ordered Cs0.5Rb0.5CaSb [No. 99]
functional: MS0
remark: doubtful
direction-averaged hole mass m_h (harmonic mean): 2.567 m0

BaCaPtO3 [No. 12]
functional: PBEsol
direction-averaged hole mass m_h (harmonic mean): 1.489 m0
Hill shear modulus: 51.52 GPa
modulus of elasticity (Hill average): 133.9 GPa
ν (Hill average): 0.299
longitudinal sound velocity v_l (polycrystalline): 4.828 km/s

ordered Hg0.2Zn0.8S0.6Te0.4 [No. 44]
functional: r2SCAN
direction-averaged hole mass m_h (harmonic mean): 0.499 m0

Cs2SI4Br2 [I4/mmm]
functional: r2SCAN+D3(BJ)-ATM
remark: doubtful
direction-averaged hole mass m_h (harmonic mean): 0.741 m0

MgZn2S2Se [No. 119]
functional: TASK
direction-averaged hole mass m_h (harmonic mean): 0.564 m0

Na2CaSiSe4 [No. 121]
functional: PBEsol
direction-averaged hole mass m_h (harmonic mean): 0.685 m0
C11: 49.45 GPa
C12: 12.15 GPa
C13: 19.88 GPa
C33: 78.63 GPa

NaSbW2O8 [I-4]
functional: PBEsol
direction-averaged hole mass m_h (harmonic mean): 1.208 m0

Mg2Pb5Se2Te5 [No. 160]
functional: mBEEF
remark: doubtful: the gap is so narrow that the bands may be inverted
direction-averaged hole mass m_h (harmonic mean): 0.978 m0

Mg2CdC3N6 [No. 12]
functional: LDA
direction-averaged hole mass m_h (harmonic mean): 0.953 m0
ΔH_mix relative to MgCN2 (R-3m) and CdCN2 (R-3m): 2.562 meV atom⁻¹

Rb2K2CdP2 [No. 166]
functional: r2SCAN
direction-averaged hole mass m_h (harmonic mean): 2.023 m0

RbLiCdO2 [No. 156]
functional: optB86b-vdW
direction-averaged hole mass m_h (harmonic mean): 0.997 m0

KCu3O2 [No. 3]
functional: PBEsol
remark: doubtful
direction-averaged hole mass m_h (harmonic mean): 2.138 m0

ScGa2AlN4 [Cmmm]
functional: HSE06
remark: doubtful
direction-averaged hole mass m_h (harmonic mean): 0.620 m0

KAlSe2 [I4/mcm]
functional: PBEsol
remark: doubtful
direction-averaged hole mass m_h (harmonic mean): 0.770 m0

InB4PSb2As2 [No. 1]
functional: r2SCAN+rVV10
direction-averaged hole mass m_h (harmonic mean): 0.235 m0
ΔH_mix relative to InB4PSb4 (I-4) and InB4PAs4 (I-4): 27.22 meV atom⁻¹

LaRhH6 [No. 166]
functional: LDA
direction-averaged hole mass m_h (harmonic mean): 0.384 m0
Hill shear modulus: 50.40 GPa
modulus of elasticity (Hill average): 124.0 GPa
C11: 161.3 GPa
C12: 43.04 GPa

CsTlSnCl5Br [No. 44]
functional: LDA
remark: doubtful
direction-averaged hole mass m_h (harmonic mean): 1.004 m0

Cs2SnBr3ClI2 [No. 42]
functional: LDA
remark: doubtful
direction-averaged hole mass m_h (harmonic mean): 0.776 m0

KAlSiO4 [No. 82]
functional: r2SCAN
direction-averaged hole mass m_h (harmonic mean): 2.421 m0

Ca3NbN3 [No. 63]
functional: SCAN
remark: doubtful
direction-averaged hole mass m_h (harmonic mean): 0.484 m0

ordered AlP0.8Sb0.2 [No. 8]
functional: r2SCAN+D3(BJ)
direction-averaged hole mass m_h (harmonic mean): 0.350 m0

InGa3AlSb5 [R3m]
functional: AK13
direction-averaged hole mass m_h (harmonic mean): 0.114 m0

Ca2Na2SeTeF2 [No. 99]
functional: r2SCAN
direction-averaged hole mass m_h (harmonic mean): 0.673 m0

LuIn2GaN4 [P3m1]
functional: MS0
direction-averaged hole mass m_h (harmonic mean): 0.607 m0